crystal & case & method & remark & result \\
\hline
amorphous SiBCN with 8% H (modelled as Si28B24N54C8H10) & reaction B-N + HBr → B-Br + H-N of one molecule with one B-N bond, at one 1.44 Å bond picked as typical, with the attacked B bonded to 2 N and 1 C, and the leaving N to 2 B and 1 Si at angles of 98° and 129° to the bond & PBE0-D3(BJ) on r²SCAN+rVV10 geometries & the same calculation in r2SCAN+rVV10 missed its lab check on reaction energies; the glass is a bond-switching model; this glass's gap and easiest reactions may be those of defects; the attacked bond doesn't fully break & reaction energy (from the free gas and the empty glass, negative if favourable) 0.04 eV \\
the reaction H2* → 2 H* on Al-terminated Al3Ti(110) precovered with 3.6 N(CH3)2 per nm² & 1.4 nm² cell & optB88-vdW//rev-vdW-DF2 & not checked against measurements & reaction energy (each species adsorbed separately) -0.69 eV \\
a-Hf$_2$Si$_2$O$_5$N$_2$ & reaction Hf-O + HBr → Hf-Br + H-O of one molecule with one Hf-O bond, at one 2.01 Å bond picked for a low transition state, with the attacked Hf bonded to 5 O and 1 N, and the leaving O to 1 Si and 2 Hf at angles of 94° and 162° to the bond & r²SCAN on r²SCAN+rVV10 geometries & the same calculation in r2SCAN+rVV10 missed its lab check on reaction energies; a learned potential made the glass; other bonds change too; the search is unsure in glasses with a metal; the molecule falls apart with no barrier & reaction energy (from the free gas and the empty glass, negative if favourable) 0.56 eV \\
CH$_3$CHCH$_3$(a) → CH$_3$CHCH$_2$(a) + H(a) on TiN(100)-N/Ti & - & optB88-vdW//rev-vdW-DF2 & not checked against measurements & reaction energy (each species adsorbed separately) 0.70 eV \\
the reaction CH2CHCHC* → CHCHCHC* + H* on Si/Ti-terminated C54-TiSi2(131) (axes a < b < c) & - & RPBE//rev-vdW-DF2 & not checked against measurements & reaction energy (each species adsorbed separately) 0.16 eV \\
elementary step N$_2$H$_4$* → NH$_2$NH* + H* on F-covered Ir(111) with 7.8 preadsorbed F atoms per nm² & 1.03 nm² cell & r²SCAN+rVV10//rev-vdW-DF2 & not checked against measurements & reaction energy (each species adsorbed separately) 0.75 eV \\
SiC(CH$_3$)(NCH$_3$)$_2$* → Me-amd* + Si* on the Co(0001) surface & Me-amd: N,N'-dimethylacetamidinate & optB88-vdW//rev-vdW-DF2 & not checked against measurements & reaction energy (each species adsorbed separately) -0.99 eV \\
AlN(10-10) with every surface Al capped by one NH$_2$ and every surface N by one H & reaction N-AlMeCl* + N → N-AlCl(CH2)* + NH (hydrogen abstraction by a radical; following N-H* + AlMe2Cl → N-AlMeCl* + CH4; the grafted Al is bonded to one N and one NH2 of the surface), 0.93 nm² cell & rev-vdW-DF2//r²SCAN+rVV10 & not checked against measurements & reaction energy (from the separated reactants to the separated products) 0.71 eV \\
the reaction C2H2* → 2 CH* on Si-terminated Mo3Si(110) precovered with 17.7 Si per nm² & 1.35 nm² cell & optB88-vdW//rev-vdW-DF2 & not checked against measurements; the surface itself rearranges; an adsorbed state may be short-lived; the search may have missed a lower arrangement of the layer & reaction energy (each species adsorbed separately) -0.21 eV \\
reaction Zr(CH3C(CH2)CH3)CpCl2* → ZrCpCl2* + CH3C(CH2)CH3* on Al-terminated D023-ZrAl3(110) & - & RPBE//rev-vdW-DF2 & this method puts whole depositions too far uphill; a bond is so stretched that an adsorbate may be little more than its pieces & reaction energy (each species adsorbed separately) -1.35 eV \\
elementary step N$_2$O* → NO* + N* on the Ru(0001) surface precovered by 1.9 chd nm⁻² & 1.59 nm² cell, chd: 1,3-cyclohexadiene & r²SCAN+rVV10//rev-vdW-DF2 & not checked against measurements & reaction energy (each species adsorbed separately) -1.88 eV \\
β-Si$_3$N$_4$(0001), surface coverage 6.0 NH$_2$ nm⁻² and 6.0 NH nm⁻² & reaction N-H* + MnCp2 → N-Mn(C5H5)* + CpH (first ligand exchange), 1.50 nm² cell & RPBE//r²SCAN+rVV10 & not checked against measurements & reaction energy (from the separated reactants to the separated products) 0.51 eV; reaction energy (from the separated reactants to the separated products, at the best site found) 0.40 eV; reaction energy (from the separated reactants to the adsorbed products, before desorption) 1.30 eV; desorption energy of the gaseous product -0.79 eV \\
CH$_3$CH$_2$CH$_2$(a) → CH$_3$CH$_2$CH(a) + H(a) on Ti$_5$Si$_3$(0001)-Si/Ti & - & r²SCAN+rVV10//rev-vdW-DF2 & not checked against measurements; run without spin, with rev-vdW-DF2's change with spin added; the program warned about an electronic state & reaction energy (each species adsorbed separately) -0.77 eV \\
reaction Mo(N(CH3)2)4(NH3)* → Mo(N(CH3)2)3(NH3)* + N(CH3)2* on Mo/N-terminated β-Mo2N(001) & - & rev-vdW-DF2 & this method puts whole depositions too far uphill & reaction energy (each species adsorbed separately) -1.37 eV \\
MgF2(110) & ligand transfer F* + AlCl(CH3)2 → CH3* + AlFCl(CH3), which hands CH3 to a top Mg atom (originally bonded to 5 F), 1.58 nm² cell & rev-vdW-DF2//r²SCAN+rVV10 & not checked against measurements; the product has a lower form & reaction energy (from the separated reactants to the separated products) 1.94 eV; desorption energy of the gaseous product 2.36 eV \\
a-As$_2$Se$_3$ & reaction As-As + HF → As-F + H-As of one molecule with one As-As bond, mean over 3 typical bonds & PBE0-D3(BJ) on r²SCAN+rVV10 geometries & the same calculation in r2SCAN+rVV10 missed its lab check on reaction energies; a learned potential made the glass & reaction energy (from the free gas and the empty glass, negative if favourable) 0.71 eV \\